crystal  space group  case  method  remark  DOS near E$_{F}$ (about ±0.2 eV) [states/eV per atom]
RhCu4Zn5  P4/mmm  (110) surface, 4.2 Å film  rev-vdW-DF2  doubtful  0.442
Ti$_{3}$Ir$_{2}$NiInAl$_{2}$ (010)  Amm2, #38  thickness t = 18.7 Å  DFT-r2SCAN  -  0.571
Hf$_{2}$Rh$_{2}$Au (100)  P4/mbm, #127  thickness t = 11.0 Å  optB88-vdW  doubtful  0.541
Zr$_{2}$TiN$_{2}$  C2/m, #12  -  HISS  -  0.241